DFT results

[DFT-PBEsol] ZrNiGe (zirconium nickel germanide) [P6_3mc, no. 186], (10-10) slab, d_slab = 14.1 Å: work function Φ = 4.84 eV
[DFT-r2SCAN] Rh5Ni intermetallic, film with its surfaces parallel to the (110) planes, roughly 8 Å in thickness, a {100} face of the cubic parent, outermost nickel substituted with cobalt (remark: doubtful): work function Φ = 4.99 eV
[DFT-HSE06] Nb4RhPt3 [P4/mmm], (110) surface, 7.9 Å film: work function Φ = 4.49 eV
[BEEF-vdW] Nb2WSi2 (niobium tungsten silicide) [P4/mbm, no. 127], (101) slab, d_slab = 9.3 Å: work function Φ = 4.23 eV
[DFT-r2SCAN] PdCu intermetallic [R-3m, no. 166], (10-10) slab, d_slab = 9.3 Å: work function Φ = 4.81 eV
[rVV10] TeSeF [P-1], sheet, 3 layers: work function Φ = 5.61 eV
[HSEsol] (100)-oriented CaNiPN surface [P4/nmm, no. 129], d_slab = 7.2 Å: work function Φ = 3.14 eV
[DFT-HSE06] BaSrGe3 (barium strontium germanide) [Cmcm, no. 63], (001) slab, d_slab = 8.4 Å: work function Φ = 3.09 eV
[r2SCAN+SOC] LaAg2Zn intermetallic [R-3m, no. 166], (11-20) slab, d_slab = 4.6 Å: work function Φ = 3.63 eV
[DFT-r2SCAN] Y4Rh2Au intermetallic [R-3m, no. 166], (10-11) slab, d_slab = 12.4 Å: work function Φ = 2.95 eV
[DFT-PBEsol] SrCu2As2 [P4/nmm], (100) surface, 10.6 Å film: work function Φ = 3.95 eV
[DFT-r2SCAN] V8Cr intermetallic [I4/mmm, no. 139], (100) slab, d_slab = 4.4 Å: work function Φ = 3.76 eV
[DFT-r2SCAN] Rh2Ni intermetallic [Pmmn, no. 59], (010) slab, d_slab = 9.2 Å: work function Φ = 4.91 eV
[vdW-DF3-opt1] B19 WIr [Pmma], (110) surface, 10.5 Å film: work function Φ = 4.81 eV
[DFT (LDA)] ZrSnS2Te2 [Pm], sheet, 3 layers (remark: doubtful): work function Φ = 5.65 eV
[HSE12s] SrRuSi2 (strontium ruthenium silicide) [P2_1/m, no. 11], (010) slab, d_slab = 8.1 Å: work function Φ = 3.34 eV
[DFT-HSE06] WRu3CoSi5 (tungsten ruthenium cobalt silicide) [P4mm, no. 99], (110) slab, d_slab = 8.2 Å (remark: doubtful: the k-mesh, or the interpolation on it, may be too coarse): work function Φ = 4.84 eV
[DFT-HSE06] Ag4Zn5 [I4/mmm], (100) surface, 4.1 Å film: work function Φ = 3.82 eV
[MS-PBEl] Be2Re, (10-10) film, about 11 Å thick, with Hf for the outermost Be: work function Φ = 3.61 eV
[DFT-HSE06] ScAlGe (scandium aluminum germanide) [Cmcm, no. 63], (010) slab, d_slab = 19.6 Å: work function Φ = 2.85 eV
[HSE12s] ScVSb (scandium vanadium antimonide), film with its surfaces parallel to the (001) planes, around 13 Å in thickness, indices relative to the ordered structure's axes: work function Φ = 3.60 eV
[HSEsol] VRh8 [I4/mmm], (110) surface, 11.3 Å film: work function Φ = 4.92 eV
[DFT-PBEsol] MnNi4Ge (manganese nickel germanide) [C2/m, no. 12], (100) slab, d_slab = 7.5 Å: work function Φ = 4.59 eV
[vdW-DF-cx] Fe2AgS3 (iron silver sulfide), film with its surfaces parallel to the (001) planes, thickness ≈ 11 Å, Se substituted for the outermost S (remark: doubtful): work function Φ = 5.07 eV
[rev-vdW-DF2] (10-10)-oriented Pd6Ge2As surface [P-62m, no. 189], d_slab = 11.9 Å: work function Φ = 4.81 eV
[MS-PBEl] MgPd6Ga8 intermetallic [R-3, no. 148], (0001) slab, d_slab = 10.3 Å: work function Φ = 4.37 eV
[DFT (LDA)] Ca3Ag2Zn intermetallic [P4/mmm, no. 123], (101) slab, d_slab = 10.3 Å: work function Φ = 2.54 eV
[rev-vdW-DF2] Sc2Ru3Al intermetallic [Cmmm, no. 65], (100) slab, d_slab = 10.8 Å: work function Φ = 4.51 eV
[DFT (LDA)] Zr2Co2Sn intermetallic [Cmmm, no. 65], (100) slab, d_slab = 7.8 Å: work function Φ = 4.14 eV
[HISS] Zr3Au2Zn4 intermetallic [C2/m, no. 12], (001) slab, d_slab = 7.0 Å: work function Φ = 4.12 eV
[DFT-HSE06] TaWS3Se, Cl(S) (site 1 of 3) in a sheet, on 1 of 18 sublattice sites (remark: doubtful): work function Φ = 5.66 eV
[DFT-PBEsol] WIrRh intermetallic [P2_1/m, no. 11], (010) slab, d_slab = 4.3 Å: work function Φ = 5.09 eV